Formula & Theory & Remark & Result \\
\hline
amorphous Zr89Ta11 oxide & r²SCAN+rVV10 & a learned potential made the glass; this method failed its lab check; its conductivities tend to be low & Allen-Feldman thermal conductivity (600 K) 1.17 W/(m K) \\
melt-quenched amorphous Ca–O–Al–Si–Mg (19.8 at.% Ca, 56.1 at.% O, 19 at.% Al, 2.7 at.% Si and 2.4 at.% Mg) & r²SCAN+rVV10 & a learned potential made the glass; this method failed its lab check; its conductivities tend to be low & Allen-Feldman thermal conductivity (600 K) 1.19 W/(m K) \\
melt-quenched amorphous Ta–Ge–Al–O (17.9 at.% Ta, 9.6 at.% Ge, 3.4 at.% Al and 69.1 at.% O) & r²SCAN+rVV10 & a learned potential made the glass; this method failed its lab check; its conductivities tend to be low & Allen-Feldman thermal conductivity (100 K) 0.341 W/(m K); Allen-Feldman thermal conductivity (150 K) 0.454 W/(m K); Allen-Feldman thermal conductivity (200 K) 0.534 W/(m K); Allen-Feldman thermal conductivity (250 K) 0.593 W/(m K); Allen-Feldman thermal conductivity (400 K) 0.698 W/(m K); Allen-Feldman thermal conductivity (500 K) 0.733 W/(m K) \\
melt-quenched amorphous SiB$_{1.067}$C$_{4.6}$ (2.917 g/cm3) & r²SCAN+rVV10 & a learned potential made the glass; this method failed its lab check; its conductivities tend to be low & Allen-Feldman thermal conductivity (100 K) 0.438 W/(m K); Allen-Feldman thermal conductivity (150 K) 0.774 W/(m K); Allen-Feldman thermal conductivity (200 K) 1.07 W/(m K); Allen-Feldman thermal conductivity (250 K) 1.31 W/(m K); Allen-Feldman thermal conductivity (400 K) 1.77 W/(m K); Allen-Feldman thermal conductivity (500 K) 1.94 W/(m K) \\
amorphous Si31Al23Sr23Zr23 oxynitride with 44% N & r²SCAN+rVV10 & a learned potential made the glass; this method failed its lab check; its conductivities tend to be low & Allen-Feldman thermal conductivity (100 K) 0.382 W/(m K); Allen-Feldman thermal conductivity (150 K) 0.525 W/(m K); Allen-Feldman thermal conductivity (200 K) 0.627 W/(m K); Allen-Feldman thermal conductivity (250 K) 0.700 W/(m K); Allen-Feldman thermal conductivity (400 K) 0.826 W/(m K); Allen-Feldman thermal conductivity (500 K) 0.868 W/(m K) \\
melt-quenched amorphous C:H (70 at.% C and 30 at.% H, 2.146 g/cm3) & r²SCAN+rVV10 & a learned potential made the glass; this method failed its lab check; its conductivities tend to be low & Allen-Feldman thermal conductivity (100 K) 0.387 W/(m K); Allen-Feldman thermal conductivity (150 K) 0.665 W/(m K); Allen-Feldman thermal conductivity (200 K) 0.926 W/(m K); Allen-Feldman thermal conductivity (250 K) 1.15 W/(m K); Allen-Feldman thermal conductivity (400 K) 1.64 W/(m K); Allen-Feldman thermal conductivity (500 K) 1.83 W/(m K) \\
amorphous Ge84Al16 oxide & r²SCAN+rVV10 & a learned potential made the glass; this method failed its lab check; its conductivities tend to be low & Allen-Feldman thermal conductivity (100 K) 0.380 W/(m K); Allen-Feldman thermal conductivity (150 K) 0.485 W/(m K); Allen-Feldman thermal conductivity (200 K) 0.549 W/(m K); Allen-Feldman thermal conductivity (250 K) 0.592 W/(m K); Allen-Feldman thermal conductivity (400 K) 0.664 W/(m K); Allen-Feldman thermal conductivity (500 K) 0.689 W/(m K) \\
amorphous Si52H25C23 at 2.187 g/cm³ & r²SCAN+rVV10 & a learned potential made the glass; this method failed its lab check; its conductivities tend to be low & Allen-Feldman thermal conductivity (600 K) 0.762 W/(m K) \\
melt-quenched amorphous GaTe (atomic ratio Ga:Te = 21:79) & r²SCAN+rVV10 & a learned potential made the glass; this method failed its lab check; its conductivities tend to be low & Allen-Feldman thermal conductivity (100 K) 0.118 W/(m K); Allen-Feldman thermal conductivity (150 K) 0.122 W/(m K); Allen-Feldman thermal conductivity (200 K) 0.123 W/(m K); Allen-Feldman thermal conductivity (250 K) 0.124 W/(m K); Allen-Feldman thermal conductivity (400 K) 0.125 W/(m K); Allen-Feldman thermal conductivity (500 K) 0.125 W/(m K) \\
melt-quenched amorphous Hf–Ti–Lu–O (16.3 at.% Hf, 10.1 at.% Ti, 8.3 at.% Lu and 65.3 at.% O) & r²SCAN+rVV10 & a learned potential made the glass; this method failed its lab check; its conductivities tend to be low & Allen-Feldman thermal conductivity (600 K) 0.988 W/(m K) \\
melt-quenched amorphous Zr–Hf–Ti–Lu–O (15.7 at.% Zr, 8.2 at.% Hf, 5.5 at.% Ti, 4.8 at.% Lu and 65.9 at.% O) & r²SCAN+rVV10 & a learned potential made the glass; this method failed its lab check; its conductivities tend to be low & Allen-Feldman thermal conductivity (600 K) 1.06 W/(m K) \\
amorphous Ge14As8Te78 & r²SCAN+rVV10 & a learned potential made the glass; this method failed its lab check; its conductivities tend to be low & Allen-Feldman thermal conductivity (100 K) 0.120 W/(m K); Allen-Feldman thermal conductivity (150 K) 0.123 W/(m K); Allen-Feldman thermal conductivity (200 K) 0.125 W/(m K); Allen-Feldman thermal conductivity (250 K) 0.126 W/(m K); Allen-Feldman thermal conductivity (400 K) 0.126 W/(m K); Allen-Feldman thermal conductivity (500 K) 0.126 W/(m K) \\
melt-quenched amorphous GeAsSe (atomic ratio Ge:As:Se = 13:42:45) & r²SCAN+rVV10 & a learned potential made the glass; this method failed its lab check; its conductivities tend to be low & Allen-Feldman thermal conductivity (600 K) 0.155 W/(m K) \\
melt-quenched amorphous GeTeSe (atomic ratio Ge:Te:Se = 31:17:52) & r²SCAN+rVV10 & a learned potential made the glass; this method failed its lab check; its conductivities tend to be low & Allen-Feldman thermal conductivity (600 K) 0.141 W/(m K) \\
amorphous As23Ga23Ge21Se33 & r²SCAN+rVV10 & a learned potential made the glass; this method failed its lab check; its conductivities tend to be low & Allen-Feldman thermal conductivity (600 K) 0.235 W/(m K) \\
melt-quenched amorphous GeTeSe (atomic ratio Ge:Te:Se = 8:27:65) & r²SCAN+rVV10 & a learned potential made the glass; this method failed its lab check; its conductivities tend to be low & Allen-Feldman thermal conductivity (100 K) 0.122 W/(m K); Allen-Feldman thermal conductivity (150 K) 0.127 W/(m K); Allen-Feldman thermal conductivity (200 K) 0.129 W/(m K); Allen-Feldman thermal conductivity (250 K) 0.129 W/(m K); Allen-Feldman thermal conductivity (400 K) 0.130 W/(m K); Allen-Feldman thermal conductivity (500 K) 0.131 W/(m K) \\
melt-quenched amorphous Hf–Te–O (23.3 at.% Hf, 10 at.% Te and 66.7 at.% O) & r²SCAN+rVV10 & a learned potential made the glass; this method failed its lab check; its conductivities tend to be low & Allen-Feldman thermal conductivity (600 K) 0.821 W/(m K) \\
melt-quenched amorphous Hf–Ge–O (31 at.% Hf, 2.3 at.% Ge and 66.7 at.% O) & r²SCAN+rVV10 & a learned potential made the glass; this method failed its lab check; its conductivities tend to be low & Allen-Feldman thermal conductivity (600 K) 0.959 W/(m K) \\
melt-quenched amorphous Si–Bi–O (21.7 at.% Si, 13.9 at.% Bi and 64.3 at.% O) & r²SCAN+rVV10 & a learned potential made the glass; this method failed its lab check; its conductivities tend to be low & Allen-Feldman thermal conductivity (600 K) 0.574 W/(m K) \\
melt-quenched amorphous C:H (95 at.% C and 5 at.% H, 3.254 g/cm3) & r²SCAN+rVV10 & a learned potential made the glass; the glass is under strong stress; this method failed its lab check; its conductivities tend to be low & Allen-Feldman thermal conductivity (100 K) 0.457 W/(m K); Allen-Feldman thermal conductivity (150 K) 0.935 W/(m K); Allen-Feldman thermal conductivity (200 K) 1.45 W/(m K); Allen-Feldman thermal conductivity (250 K) 1.95 W/(m K); Allen-Feldman thermal conductivity (400 K) 3.08 W/(m K); Allen-Feldman thermal conductivity (500 K) 3.55 W/(m K) \\
melt-quenched amorphous BC:H (42 at.% B, 48 at.% C and 10 at.% H, 1.727 g/cm3) & r²SCAN+rVV10 & a learned potential made the glass; this method failed its lab check; its conductivities tend to be low & Allen-Feldman thermal conductivity (100 K) 0.383 W/(m K); Allen-Feldman thermal conductivity (150 K) 0.654 W/(m K); Allen-Feldman thermal conductivity (200 K) 0.905 W/(m K); Allen-Feldman thermal conductivity (250 K) 1.12 W/(m K); Allen-Feldman thermal conductivity (400 K) 1.53 W/(m K); Allen-Feldman thermal conductivity (500 K) 1.68 W/(m K) \\
melt-quenched amorphous Zn–Ga–Sn–O (31.2 at.% Zn, 8.6 at.% Ga, 5.4 at.% Sn and 54.9 at.% O) & r²SCAN+rVV10 & a learned potential made the glass; this method failed its lab check; its conductivities tend to be low & Allen-Feldman thermal conductivity (600 K) 0.882 W/(m K) \\
melt-quenched amorphous La–Zr–Ti–O (14.3 at.% La, 11.1 at.% Zr, 10.4 at.% Ti and 64.3 at.% O) & r²SCAN+rVV10 & a learned potential made the glass; this method failed its lab check; its conductivities tend to be low & Allen-Feldman thermal conductivity (100 K) 0.421 W/(m K); Allen-Feldman thermal conductivity (150 K) 0.585 W/(m K); Allen-Feldman thermal conductivity (200 K) 0.704 W/(m K); Allen-Feldman thermal conductivity (250 K) 0.788 W/(m K); Allen-Feldman thermal conductivity (400 K) 0.919 W/(m K); Allen-Feldman thermal conductivity (500 K) 0.959 W/(m K) \\
melt-quenched amorphous Y–Zr–La–O (13.5 at.% Y, 13.1 at.% Zr, 10.8 at.% La and 62.6 at.% O) & r²SCAN+rVV10 & a learned potential made the glass; this method failed its lab check; its conductivities tend to be low & Allen-Feldman thermal conductivity (600 K) 0.963 W/(m K) \\